{"formula": "saddle point for O migration into the Si/Ti-terminated (0001) surface of Ti5Si3", "case": "4.2×10¹⁴ O atoms/cm² adlayer (2 per cell), weakest-bound atom, others on the surface, between most stable sites at ≤ 2.15 Å and 2.15–4.3 Å depth", "xc": "rev-vdW-DF2", "maximum displacement of a substrate atom due to all O atoms in the supercell [Å]": 0.19, "host-lattice strain energy per cell due to all O atoms [eV]": 0.55}